DFT results

- bare amorphous Al2O3, surface Al atom (bonded to 4 O, and to F of the adsorbate; 2.4 Å below the adsorbate-free surface's top heavy atom) beside intact adsorbed HF, coverage 0.90 per nm²: r2SCAN+rVV10 (remark: one small patch, and a learned potential made the glass; at best metastable, as a reacted form is lower) min. Al-O bond distance 1.77 Å, max. Al-O bond distance 1.90 Å, length of the Al-F bond to the adsorbed species 2.06 Å